compound; system; method; remark; ΔBE(Hf 4f7/2) vs. the substrate peak [eV]; initial-state contribution to the substrate-referenced hafnium 4f7/2 binding-energy shift [eV]; core-hole screening contribution to the Hf 4f7/2 BE shift relative to the substrate signal [eV]
pristine monoclinic HfO2(-111); "surface Hf atom (bonded to 6 O and H, and to Si of the adsorbate; 0.8 Å below the adsorbate-free surface's top heavy atom) beside reacted Si2H6 (split into SiH3 (on O) and SiH3 (on Hf)), surface coverage 0.76 nm⁻²"; r2SCAN ΔSCF on r2SCAN+rVV10 geometries; "its lab check passed, but had no case like this; other products may be lower; less sure for a transition metal in a compound"; -0.17; -0.23; 0.06